Simulation summary

PBE gives the GaScN$_{2}$(11$\bar{2}$0) surface in #156 (6.8 Å film) an ionization potential of 4.4 eV.